ZrPd6Ga in P4/mmm; HSE06; density of states within about 0.4 eV of the Fermi level 0.223 states/eV per atom